First-principles data

1. Ti4NbCN4 [R3m]: BEEF-vdW (remark: doubtful: it includes the strain energy of another functional's geometry) formation energy -1.4 eV/atom
2. Mo4W2Ta3 [#164]: MACE-MPA-0 (machine-learned potential) formation energy -0.1 eV/atom
3. SnSeTe [#1]: rev-vdW-DF2 formation energy -0.2 eV/atom
4. VZr2Ge6 [#21]: GGA-PBEsol formation energy -0.5 eV/atom
5. monoclinic cobalt monogermanide [#12]: HSE (remark: doubtful: it includes the strain energy of another functional's geometry) formation energy 0.1 eV/atom
6. Ga2NbHf2 [#127]: r²SCAN formation energy -0.5 eV/atom
7. AlGa5P2Sb4 [#5]: GGA-PBEsol formation energy -0.2 eV/atom
8. PtSe5SF2 [#1]: r2SCAN+rVV10 formation energy -0.5 eV/atom